DFT results

[PBE0-D3(BJ)//ωB97X-D3(BJ)] gas-phase dissociative ionization e⁻ + GeH3(iBu) → GeH2(iBu) + H⁺ + 2 e⁻ (remark: not checked against measurements): thermodynamic threshold (T = 0 K) = 17.07 eV
[r2SCAN-D4//ωB97X-D3(BJ)] gas-phase silylation Co(tmeda)Cl2 + Si2H6 → Co(tmeda)(SiH3)Cl + SiH3Cl, tmeda: tetramethylethylenediamine (remark: not checked against measurements): activation enthalpy ΔH‡ at 298 K (quartet pathway, relative to isolated reactants) = 104.7 kJ mol⁻¹